DFT results

reaction CuCl* + Al* → AlCl* + Cu* on Al/Cu-terminated θ-CuAl2(101) by harmonic transition-state theory on optB88-vdW//rev-vdW-DF2 (remark: the same calculation in rev-vdW-DF2 missed its lab check on barriers) → log10 of the site-normalized forward rate constant in s⁻¹ at unit coverages, 200 °C 8.9, log10 of the site-normalized forward rate constant in s⁻¹ at unit coverages, 300 °C 9.6, log10 of the site-normalized forward rate constant in s⁻¹ at unit coverages, 400 °C 10.0, base-10 logarithm of the per-site reverse rate constant in s⁻¹ at 300 °C and unit coverages 7.6